Computed values

amorphous InGaZnO4 (cooled at 270 K/ps), Zn atom (bonded to 4 O at 1.91 to 2.05 Å), defect-free, quenched sample 4 by r2SCAN with semicore states (remark: such values missed their lab check; a learned potential made the glass) → quadrupole coupling C_Q of ⁶⁷Zn 21.4 MHz